First-principles data

Ag1 Cu1 in Fd$\bar{3}$m, same cell size and shape as PdAg by WC -> computed electronic band gap 0.00 eV
Al2 N4 Sn1 Zn1 in Pm, same cell size and shape as Sc$_{2}$ZnSnN$_{4}$ by HSEsol -> computed electronic band gap 1.64 eV
LuSeF in Cmcm by rev-vdW-DF2 -> computed electronic band gap 2.48 eV
Mg3 S2 Se1 in Immm by PBEsol -> computed electronic band gap 2.24 eV
C1 Ti1 Zr1 in P$\bar{6}$2m by r²SCAN -> computed electronic band gap 0.00 eV
Cu2 Ge1 Te3 in Imm2 by HSE06 -> computed electronic band gap 0.00 eV
hexagonal WSi2 in P6222, +1% uniaxial strain along [1-100], other dimensions held by HSE06 -> computed electronic band gap 0.44 eV [experiment: WSi2 (hexagonal, P6222): band gap 0.4 eV (film, thermal gap from intrinsic region above 800 K, metastable phase, sheet resistivity vs temperature)]
ordered Hf$_{0.5}$Ti$_{0.5}$Ir$_{3}$ in Fm$\bar{3}$m by AM05 -> computed electronic band gap 0.00 eV